DFT results

tetragonal CoGe6Ni2 in I4/mmm, no. 139, -0.5% biaxial strain in the (001) plane by PBEsol => average DOS within approximately ±0.2 eV of the Fermi level 0.384 states/eV per atom, E(ε) − E(0) 0.374 meV atom⁻¹, half-trace of the in-plane stress tensor (compression negative) -0.801 GPa